{"compound": "p(2×2) asymmetric-dimer reconstruction of clean Ge(100)", "system": "surface Ge atom (bonded to 3 Ge, and to N of the adsorbate; 0.4 Å below the adsorbate-free surface's top heavy atom) beside intact adsorbed SiMe3(NHSiMe3), coverage 0.78 × 10¹⁴ cm⁻²", "method": "HSE06 ΔSCF on r2SCAN+rVV10 geometries", "remark": "its lab check passed, but had no case like this; a 3p hole stands in for the 3d one", "EB(Ge 3d5/2) (adsorbate-free surface E_vac = 0, calibrated to one experimental line) [eV]": 34.32, "EB(Ge 3d5/2) − EB(substrate Ge 3d5/2) [eV]": 0.50}
{"compound": "bare Si0.5Ge0.5(100), with buckled dimers (p(2×2))", "system": "surface Ge atom (bonded to Si and 2 Ge, and to Hf of the adsorbate; 0.2 Å below the adsorbate-free surface's top heavy atom) beside intact adsorbed HfCp(NMe2)3, coverage 0.82 per nm²", "method": "r2SCAN ΔSCF on r2SCAN+rVV10 geometries", "remark": "its lab check passed, but had no case like this; one random arrangement of the alloy; partly dissociated, with a bond stretched by over 18%; a 3p hole stands in for the 3d one; at best metastable, as a reacted form is lower", "EB(Ge 3d5/2) (adsorbate-free surface E_vac = 0, calibrated to one experimental line) [eV]": 33.51, "EB(Ge 3d5/2) − EB(substrate Ge 3d5/2) [eV]": -0.41, "ΔBE_initial(Ge 3d5/2) vs. substrate peak [eV]": -0.38, "final-state contribution to the Ge 3d5/2 core-level shift relative to the substrate peak [eV]": -0.03}
{"compound": "am-SiO2 with a surface OH concentration of 4.1 per nm²", "system": "Ge atom (in GeH2; bonded to 2 H, and to 2 O of the surface) of the adsorbed product of the step O-H* + O-GeH3* → (O)2GeH2* + H2 (earlier: Ge2H6 binds at O-H and loses GeH3 as GeH4; GeH3 = germyl), coverage 0.69 × 10¹⁴ cm⁻²", "method": "r2SCAN ΔSCF on r2SCAN+rVV10 geometries", "remark": "its lab check passed, but had no case like this; one small patch, and a learned potential made the glass; the surface is metastable, as it has a lower form; a 3p hole stands in for the 3d one; the product may have lower forms", "EB(Ge 3d5/2) (adsorbate-free surface E_vac = 0, calibrated to one experimental line) [eV]": 37.83}